Compound  Symmetry  Theory  Remark  Average volume per atom [A^3/atom]
tetragonal Sr2RuCuO6  I4/m, tetragonal  r²SCAN  doubtful: it relaxed to a cell whose proportions differ from the given one's by over 8%  12
orthorhombic Pt3Ni5  Cmmm, orthorhombic  GGA-PBEsol  -  12